DFT results

formula  space group  case  experiment  functional  remark  result
(11-20) LiIr surface  P-6m2, No. 187  film thickness 4.0 Å  -  PBEsol  -  density of electronic states g(E) within roughly 0.2 eV on either side of the Fermi level 1.137 states/eV per atom
ordered Mg0.5Cd0.5Te  Cm, No. 8  -  -  PBEsol  -  unit-cell edge length a 7.929 angstrom; lattice parameter b 4.578 angstrom; lattice parameter c 7.905 angstrom; density 4.814 g/cm^3; average nearest-neighbor distance 2.794 angstrom; mean separation ⟨d⟩ between cadmium and its 4 closest neighbors 2.812 angstrom
Sr2PbO4-type Cd2SnO4  -  neutral O_i, 28-atom supercell  -  HSE06@PBE  -  calculated widest gap in the density of states around EF 1.891 eV; calculated electronic gap between occupied and empty levels 1.891 eV
SnMgTiTe4  R3m, No. 160  atomically thin sheet, 2 ML  -  rev-vdW-DF2  doubtful  work function 5.09 eV
Nb2CN  R-3m, No. 166  neutral Va_Nb, supercell size: 28 atoms, reference: pure elements  -  r²SCAN+SOC  doubtful: it includes the strain energy of another functional's geometry  formation energy 2.07 eV
ordered Hf0.5Ti0.5O2  P2/c, No. 13  -  -  PET-MAD-S 1.6 (machine-learned potential)  -  cell volume per atom 12.7 A^3/atom
ordered Hf0.5Zr0.5Al3  Cmcm, No. 63  -  -  AM05  -  calculated band-gap energy 0.00 eV
ZrTiSeO5  -  sheet  -  LDA  doubtful  ionisation energy 6.86 eV
iridarsenite (IrAs2)  P2_1/c, No. 14  -  -  PBEsol  -  E_f -0.50 eV per atom
NbSi2  -  (0001) slab, thickness: approx. 9 Å  -  optB88-vdW  -  density of electronic states g(E) within roughly 0.2 eV on either side of the Fermi level 0.785 states/eV per atom
TaNbCN  R3m, No. 160  neutral O_i, 28-atom supercell  -  vdW-DF  -  density of electronic states g(E) within roughly 0.4 eV on either side of the Fermi level 0.302 states/eV per atom
SnSi3CGe3  Cm, No. 8  -  -  PET-MAD-S 1.6 (machine-learned potential)  -  cell volume per atom 19.6 A^3/atom
α-PbO  P4/nmm  sheet, 5 layers  -  rev-vdW-DF2  -  cleaving energy 0.29 J/m^2
Hf2CN  R-3m  Zr substituting for Hf, 1 in 14  -  AM05  -  density of electronic states g(E) within roughly 0.4 eV on either side of the Fermi level 0.222 states/eV per atom
Cs2PtCl3F3  Fmm2  neutral Pt vacancy, 36-atom cell, from the pure elements  -  r²SCAN+rVV10  doubtful: it includes the strain energy of another functional's geometry  formation energy 5.56 eV
rock-salt LaAs  Fm-3m  (110) surface, 19.7 Å film  -  PBE  -  work function 3.40 eV
(100) LaNi2P2 surface  I4/mmm, No. 139  film thickness 4.0 Å  -  r²SCAN  -  density of electronic states g(E) within roughly 0.2 eV on either side of the Fermi level 0.550 states/eV per atom
(010) Ga3PAsSb surface  Cm, No. 8  film thickness 4.1 Å  -  PBEsol  -  ionisation energy 5.17 eV
(110) zinc-blende SiC surface  -  H-terminated 6.2 Å slab  bulk SiC (cubic, F-43m): smallest direct gap = 6.0 eV (300 K)  HSE06@PBE  -  calculated minimum vertical band gap 3.439 eV
(010) TaW2 surface  Fmmm, No. 69  film thickness 11.5 Å  -  EAM (force field)  -  surface formation energy 2.35 J/m^2
Fe5PtNi4  P4/mmm  (110) surface, 5.4 Å film  -  PBEsol  -  average nearest-neighbor distance 2.443 angstrom; distance between the top and bottom atomic planes of the slab 3.882 angstrom; separation of the closest pair of atoms 2.397 angstrom
VO2(R)  -  (001) facet, film thickness 5.7 Å  VO2 (P21/c): work function = 4.81 eV  PBE  -  work function 4.86 eV
InScZnO4  R3m, No. 160  -  -  PBEsol  -  unit-cell edge length a 3.392 angstrom; lattice parameter c 26.36 angstrom; density 5.482 g/cm^3; average nearest-neighbor distance 2.025 angstrom; mean separation ⟨d⟩ between scandium and its 5 closest neighbors 2.019 angstrom
(001) MnFeO2 surface  I4_1/amd, No. 141  film thickness 4.5 Å  -  PBE  -  magnetization M 2.14 Bohr magnetons per atom